With optB88-vdW, we obtain for AuCu3-type LuGa3 (+3% uniaxial strain parallel to [111]) an electronic density of states near the Fermi level (within about 0.2 eV) of 0.376 states/eV per atom, an avg. Fermi velocity v_F of 7.870 10⁵ m/s, a strain-induced change in total energy of 5.610 meV/atom and a σ (uniaxial, tension positive) of 2.718 GPa. Calculations on rhombohedral Pd3Bi2S2 (R-3m) with GGA-PBE yield an electronic density of states near the Fermi level (within about 0.2 eV) of 0.444 states/eV per atom. With AM05, we obtain for tetragonal Mn2Co2N (P4/mmm) an electronic density of states near the Fermi level (within about 0.2 eV) of 1.277 states/eV per atom, an electron spin polarization in an energy window around E_F of 2.67 % and a maximum atom-resolved spin moment of 1.885 Bohr magnetons. Calculations on monoclinic ordered W0.6Mo0.4 (C2/m) with r²SCAN yield an electronic density of states near the Fermi level (within about 0.2 eV) of 0.470 states/eV per atom. Calculations on rhombohedral Si5C3Ge2 (R3m) (+1% (0001) biaxial strain, out-of-plane dimension fixed) with GFN1-xTB (tight binding) yield an electronic density of states near the Fermi level (within about 0.2 eV) of 0.179 states/eV per atom. With SCAN, we obtain for tetragonal Ba2AsNbO6 (P4/mmm) an electronic density of states near the Fermi level (within about 0.2 eV) of 0.060 states/eV per atom. Calculations on rock-salt titanium nitride (at 10 gigapascals) with GGA-PBE yield an electronic density of states near the Fermi level (within about 0.2 eV) of 0.407 states/eV per atom and an avg. Fermi velocity v_F of 7.245 10⁵ m/s. Calculations on tetragonal WCrO6 (P4/mmm) (at 3 gigapascals) with LAK yield an electronic density of states near the Fermi level (within about 0.2 eV) of 0.327 states/eV per atom. Calculations on hexagonal IrAg (P-6m2) (at the lattice parameters of CoAg) with RPBE yield an electronic density of states near the Fermi level (within about 0.2 eV) of 1.272 states/eV per atom and a maximum atom-resolved spin moment of 0.000 Bohr magnetons. Calculations on hexagonal tantalum diboride with GGA-PBE yield an electronic density of states near the Fermi level (within about 0.2 eV) of 0.342 states/eV per atom and an avg. Fermi velocity v_F of 8.579 10⁵ m/s. With PBEsol+U, we obtain for hexagonal Ti4InAlO2 (P-6m2) an electronic density of states near the Fermi level (within about 0.2 eV) of 0.655 states/eV per atom. Calculations on CSi7 (Amm2) with r²SCAN yield an electronic density of states near the Fermi level (within about 0.2 eV) of 0.055 states/eV per atom. With revPBE, we obtain for IrCu2Al3 (Fmm2) an electronic density of states near the Fermi level (within about 0.2 eV) of 0.346 states/eV per atom. Calculations on VSi2 (I4/mmm) with r²SCAN yield an electronic density of states near the Fermi level (within about 0.2 eV) of 0.385 states/eV per atom. Calculations on tetragonal BaSnO2S (P4/mmm) with GGA-PBEsol (remark: doubtful) yield an electronic density of states near the Fermi level (within about 0.2 eV) of 0.096 states/eV per atom. With r²SCAN, we obtain for B2 iron monosilicide (remark: doubtful) an electronic density of states near the Fermi level (within about 0.2 eV) of 0.191 states/eV per atom and an avg. Fermi velocity v_F of 1.943 10⁵ m/s. With GGA-PBEsol, we obtain for B20 AlPt (P213) (remark: doubtful) an electronic density of states near the Fermi level (within about 0.2 eV) of 0.167 states/eV per atom. With rev-vdW-DF2, we obtain for Ca2Si2S3Te3 (C2/m) (on the lattice of Cd2Si2S3Te3) (remark: doubtful) an electronic density of states near the Fermi level (within about 0.2 eV) of 0.292 states/eV per atom. Calculations on Hf2ZrTiN4 (Cmmm) (+5.4% shear strain between [001] and [010]) with GGA-PBE yield an electronic density of states near the Fermi level (within about 0.2 eV) of 0.374 states/eV per atom, a strain-induced change in total energy of 13.64 meV/atom and a stress in shear of 7.122 GPa. Calculations on rhombohedral HgAsSe2 (R-3m) with PBEsol+D3(BJ) yield an electronic density of states near the Fermi level (within about 0.2 eV) of 0.441 states/eV per atom and an avg. Fermi velocity v_F of 7.877 10⁵ m/s. With GGA-PBEsol, we obtain for monoclinic Pt2Pd2SiGe3 (Pm) an electronic density of states near the Fermi level (within about 0.2 eV) of 0.264 states/eV per atom. Calculations on orthorhombic HfZrNbN3 (Imm2) with GGA-PBE yield an electronic density of states near the Fermi level (within about 0.2 eV) of 0.314 states/eV per atom. With GGA-PBE, we obtain for monoclinic W3Re (P2/m) an electronic density of states near the Fermi level (within about 0.2 eV) of 0.727 states/eV per atom, an avg. Fermi velocity v_F of 5.969 10⁵ m/s, a shear modulus (VRH average) of 145.6 GPa, a modulus of elasticity (Hill average) of 378.7 GPa, a Hill-averaged Poisson ratio of 0.301 and a longitudinal sound velocity v_l (polycrystalline) of 5.143 km/s. Calculations on cubic NbNiSi (F-43m) with GGA-PBEsol yield an electronic density of states near the Fermi level (within about 0.2 eV) of 0.917 states/eV per atom and an avg. Fermi velocity v_F of 3.178 10⁵ m/s.